dissociation of adsorbed Zn(C<sub>2</sub>H<sub>5</sub>)Cl into adsorbed Zn(C<sub>2</sub>H<sub>5</sub>) and Cl on Ir(111) by optB88-vdW//rev-vdW-DF2 (remark: the same calculation in rev-vdW-DF2 missed its lab check) => saddle-point energy with respect to the gaseous reactant -1.58 eV
InGaZnO<sub>4</sub> in the amorphous phase, Zn atom (neighbours O at 1.86, 1.97, 2.01 and 2.06 Å; H at 1.85 Å; nearest metal Zn at 2.81 Å; 1.85 Å from the defect) at interstitial H (charge 0; as H on metal; nearest metals Zn at 1.9 Å, In at 2.7 Å, Ga at 2.9 Å, Ga at 3.2 Å and In at 3.2 Å) by r²SCAN (remark: a learned potential made the glass; the structure isn't a minimum in HSE06; the isotropic part lacks core polarization; this form is never the stable one in HSE06) => Fermi contact term a<sub>iso</sub> for ⁶⁷Zn -65.4 MHz, principal ⁶⁷Zn HFCC (smallest in magnitude) -50.8 MHz, ⁶⁷Zn hyperfine coupling A<sub>yy</sub> (intermediate-magnitude principal value) -65.6 MHz, ⁶⁷Zn hyperfine coupling A<sub>zz</sub> (largest-magnitude principal value) -79.8 MHz